DFT results

Calculations on the surface reaction cyclo[CH(SiCl)CHCHCHCH](ads) → cyclo[CH(Si)CHCHCHCH](ads) + Cl(ads) on ScSi(010) with Sc/Si termination (cell with c < a < b) with harmonic transition-state theory on RPBE//rev-vdW-DF2 yield a log10 of the forward rate constant in s⁻¹ at 200 °C of 12.5, a log10 of the forward rate constant in s⁻¹ at 300 °C of 12.4, a log10 of the forward rate constant in s⁻¹ at 400 °C of 12.4 and a log10(k$_{rev}$/s⁻¹) at 300 °C, per site at unit coverages of -2.1.
With r²SCAN on HSE06 geometries, we obtain for the Hf-Cu pair (Hf$_{\mathrm{Si}}$–Cu$_{\mathrm{i}}$) in low quartz (silicon(IV) oxide) (charge +2, spin 1/2, about C1 symmetry, nucleus: Cu with 4 O at 1.89 to 2.24 Å, part of the defect and with the most spin) an integrated spin magnetization in the atom's Voronoi volume of 0.693 electrons.
Calculations on an ordered monolayer of the phosphonic acid C11H25O4P (R-PO(OH)2 → RPO3H* + H*, R = 11-hydroxyundecyl, H* on a surface anion) on clean rutile TiO$_2$(110) (3.49 molecules per nm², 2 per cell) with BEEF-vdW on rev-vdW-DF2 geometries (remark: not checked against measurements; sensitive to the slab's thickness; protons moved, so the layer isn't quite the equation's product) yield a grafting energy per molecule from the vapour onto the ungrafted surface (favourable when negative) of -2.52 eV.
With harmonic transition-state theory on RPBE//rev-vdW-DF2, we obtain for the reaction SiH3CH3* → CH3* + SiH3* on Si-terminated CoSi2(111) precovered with 5.4 CH3 per nm² (1.12 nm² cell) (remark: the surface itself rearranges) a log10(reaction probability per collision from the gas) at 300 °C, site blocking by the layer ignored of -25.2.
Calculations on the band of the antisymmetric Ge-H stretch of GeH3 bonded to Si (one mode per cell) at the reacting site after the step GeH4(g) → GeH3* + H* (at the two atoms of one dimer (bare Si and bare Si)) on clean Si0.5Ge0.5(001)-2×1 (2.5 nm² cell) with r²SCAN+rVV10 (remark: not checked against measurements; the product may have lower forms) yield an infrared band strength per cell for out-of-plane polarisation of 0.6 km/mol.
With r2SCAN meta-GGA, we obtain for a La dopant on a Ti site in rhombohedral barium metatitanate a Bader charge of the La atom in charge state +1 of 2.06 e.
Calculations on the Ga-Nb pair (Ga$_{\mathrm{Zr}}$–Nb$_{\mathrm{Zr}}$) in baddeleyite (zirconium(IV) oxide) (charge -1, spin 1/2, about C1 symmetry, nucleus: O with 3 Zr at 2.15 to 2.27 Å and 1 Nb at 2.19 Å, 2.19 Å from the atom with the most spin) with r²SCAN on HSE06 geometries (remark: in a test radical the isotropic part was over 25% off the all-electron value) yield a ¹⁷O A$_{iso}$ of -2.07 MHz and a ¹⁷O dipolar hyperfine coupling T (A∥ = a$_{iso}$ + 2T) of -3.90 MHz.
Calculations on Zr adatom on a freestanding 2H-MoSe$_2$ monolayer with rev-vdW-DF2 (remark: the same atoms are lower as another defect; such values missed their lab check) yield a (0/+) thermodynamic transition level above the valence band edge of 0.74 eV, a (0/+) thermodynamic transition level below the conduction band edge of 0.76 eV, a defect level ε(+1/0) with respect to the vacuum level of -4.80 eV, a (-/0) thermodynamic transition level above the valence band edge of 1.61 eV, a (-/0) thermodynamic transition level below the conduction band edge of -0.12 eV and a defect level ε(0/-1) with respect to the vacuum level of -3.92 eV.
With r2SCAN meta-GGA, we obtain for an O atom (bonded to 4 Zn; 3.52 Å from the defect) at interstitial H (charge +1; as a hydroxyl; nearest metals Zn at 2.4 Å, Zn at 2.5 Å, Zn at 2.6 Å, Zn at 2.8 Å and Zn at 2.8 Å) in amorphous gallium zinc oxide with an atomic Ga:Zn ratio of 1:5 (remark: not checked against measurements; a learned potential made the glass; without the cell's charged background, about 0.2 eV higher per unit of positive charge; with the core hole its sign may differ) an initial-state O 1s binding energy relative to the average for oxygen in the defect-free film of 0.06 eV and an initial-state O 1s core-level binding energy shift relative to the same atom in the defect-free structure of 0.02 eV.
Calculations on Al on Si's site next to Sc on Si's site in 4H-SiC (space group P63mc) (4H polytype, charge -1, spin 1/2, on the hexagonal site of Si and the quasi-cubic site of Si, about Cs symmetry, nucleus: Si with 4 C at 1.85 to 1.91 Å, 3.36 Å from the atom with the most spin, mean of 2 alike) with PBEsol on HSE06 geometries yield an integrated spin magnetization in the atom's Voronoi volume of 0.000 electrons.
Calculations on Rh(cyclo[CH$_2$CH$_2$CHCHCH$_2$CHCHCH])(EtCp) adsorbed on Rh(100) with r²SCAN+rVV10//rev-vdW-DF2 (remark: the same calculation in rev-vdW-DF2 missed its lab check; a bond is so stretched that an adsorbate may be little more than its pieces) yield a ΔE$_f$ (vs. Rh(s), CH$_4$(g), H$_2$(g)) of 12.73 eV.
With r2SCAN meta-GGA, we obtain for an O atom (bonded to 4 In at 2.10 to 2.33 Å) in amorphous indium gallium oxide with an atomic In:Ga ratio of 3:1 (defect-free, quenched sample 7) (remark: such values missed their lab check; a learned potential made the glass) a ¹⁷O quadrupole coupling constant (C_Q) of -2.69 MHz and an asymmetry parameter of the nuclear quadrupole interaction of 0.39.
Calculations on the etch step F2(g) → F (on the site's neighbour Si) + F (on the site's own Si), with the surface's Si-Si parted (the first reaction of F2 near the Si-Si back bond of (*Si)(*SiF)2SiF) on Si(110) with a monolayer of F (one on each outermost Si atom) (1.25 nm² cell) with transition-state theory on r²SCAN+rVV10 (remark: this method missed its lab check on barriers; another bond may react more easily) yield a log10 reaction rate (s⁻¹ per free site, from gas, 1 Torr, 25 °C) of 3.4, a log10 reaction rate (s⁻¹ per free site, from gas, 1 Torr, 250 °C) of 3.5, a log10 reaction rate (s⁻¹ per free site, from gas, 1 Torr, 600 °C) of 3.7, a log₁₀ of the surface reaction rate constant k (s⁻¹) from the adsorbed state at 25 °C of 10.3 and a log₁₀ of the surface reaction rate constant k (s⁻¹) from the adsorbed state at 250 °C of 11.1.
Calculations on the La-Cu pair (La$_{\mathrm{Al}}$–Cu$_{\mathrm{i}}$) in corundum (aluminum(III) oxide) (charge 0, spin 1/2, about C1 symmetry, nucleus: Al with 5 O at 1.81 to 1.99 Å and 1 Cu at 2.17 Å, 2.17 Å from the atom with the most spin) with HSE06 hybrid DFT (remark: this charge is never the stable one; the isotropic part lacks core polarization) yield a smallest-magnitude principal value of the ²⁷Al hyperfine tensor of 523 MHz, a principal ²⁷Al hyperfine coupling of second-largest magnitude of 523 MHz and a ²⁷Al principal hyperfine constant A$_{ii}$ (largest in magnitude) of 601 MHz.
Calculations on Cd on Ga's site at the threading mixed (a+c) dislocation in GaN (space group P63mc) (Burgers vector 1/3⟨11-23⟩, line along [0001], glide plane (1-100), lowest core structure found, one defect per 10.4 Å of line) with r2SCAN meta-GGA (remark: this method missed its lab check in Si; may not be converged with the cell's size; the clean core glided as it trapped holes) yield a binding energy to the dislocation (positive = attractive) at a Fermi level 0.5 eV above the VBM of 2.27 eV and a binding energy to the dislocation (positive = attractive) at a Fermi level 1.99 eV above the VBM of 1.83 eV.
Calculations on an In atom (bonded to 6 O at 2.06 to 2.46 Å) in In-Ga-Zn oxide (amorphous, 3:1:1 metal atomic ratio) (defect-free, quenched sample 6) with HSE06 on r²SCAN geometries (remark: such values missed their lab check, which had only other elements; a learned potential made the glass) yield a ¹¹⁵In quadrupole coupling C_Q (eQV_zz/h) of -266 MHz.
Calculations on perovskite BaTiO$_3$:Mg,Nb (1 Mg_Ti + 2 Nb_Ti per 8 f.u.) (lowest arrangement found, stress-free, space group Cm, pseudocubic axes a ≤ b ≤ c) with DFT (PBEsol) (remark: not checked against measurements) yield a lattice parameter a of 4.015 Å, a b lattice parameter of 4.026 Å, a cell parameter along the c axis of 4.026 Å, a V/f.u. of 65.07 Å^3, an average M–X–M angle between connected octahedra of 174.2 ° and a largest deviation of α, β or γ from 90° of 0.1 °.
With optB88-vdW on rev-vdW-DF2 geometries, we obtain for an ordered monolayer of the thiol C7H8S (R-SH → RS* + ½ H2, R = benzyl) on bare (110)-oriented NiAl surface (4.33 molecules per nm², 2 per cell) (remark: not checked against measurements) a grafting energy per molecule from the vapour onto the ungrafted surface (favourable when negative) of -1.69 eV.
Calculations on one adsorbed ruthenium atom at a step with a triangular microfacet (B type) on the (111) surface of gold with r²SCAN+rVV10 (remark: this method missed its lab check on metal adatoms; probably depends on the cell's size; one such structure, met by chance) yield an E$_{ads}$ (free-atom reference) after it has entered or rearranged the surface of -4.458 eV.
Calculations on a shorted metal-ferroelectric-metal structure of Pca2_1 HfO$_2$(001) with W(110) as top and bottom electrodes (10 cation planes thick, bcc W strained to fit the film, abrupt single-domain model, polarization counted from cubic fluorite) with HSE06 band edges on the r²SCAN+rVV10 line-up (remark: this method missed its lab check) yield an electron barrier Φ$_e$ at the interface with negative bound polarization charge of 2.30 eV, an electron Schottky barrier height with polarization pointing toward the interface of 2.78 eV, a p-type Schottky barrier with polarisation pointing away from the interface of 3.85 eV and a Schottky barrier for holes Φ$_{Bp}$ (P toward the contact) of 3.37 eV.
Calculations on the reaction Si-N + HCl → Si-Cl + H-N of one molecule with one Si-N bond in glassy Hf$_2$Si$_2$O$_5$N$_2$ (at one 1.75 Å bond picked for a low transition state, with the attacked Si bonded to 2 O and 2 N, and the leaving N to 3 Si at angles of 110° and 120° to the bond) with rev-vdW-DF2 on r²SCAN+rVV10 geometries (remark: the same calculation in r2SCAN+rVV10 missed its lab check on reaction energies; a learned potential made the glass; other bonds change too; the search is unsure in glasses with a metal; the attacked bond doesn't fully break) yield an energy of reaction from the separated gas molecule and glass, negative when energetically favored of 0.58 eV.
With r2SCAN meta-GGA, we obtain for In substituting for Ta in amorphous Ir$_{45}$Ta$_{55}$ (mean over sites) (remark: not checked against measurements; a learned potential made the glass; only 2 sites gave a value) a substitution energy relative to bulk In and bulk Ta of 1.20 eV.
Calculations on the W-O pair (W$_{\mathrm{Hf}}$–O$_{\mathrm{i}}$) in baddeleyite-type hafnium(IV) oxide (charge +1, spin 1/2, about C1 symmetry) with DD-PBE0 on HSE06 geometries (remark: this charge is never the stable one) yield a net unpaired spin on all hafnium atoms combined of -0.04 electrons, a net unpaired spin on all oxygen atoms combined of 1.04 electrons and a net unpaired spin on all tungsten atoms combined of 0.00 electrons.
Calculations on a Ga atom (bonded to 5 O; 3.90 Å from the defect) at interstitial H (charge +1; as a hydroxyl; nearest metals Ga at 2.4 Å, Ga at 2.5 Å, Ga at 2.9 Å, Ga at 3.1 Å and Zn at 3.3 Å) in amorphous gallium zinc oxide with an atomic Ga:Zn ratio of 5:1 with HSE06 on r²SCAN geometries (remark: such values missed their lab check; a learned potential made the glass; the sign means little, as η is near 1) yield a quadrupole interaction constant C_Q of the ⁷¹Ga nucleus of 20.5 MHz.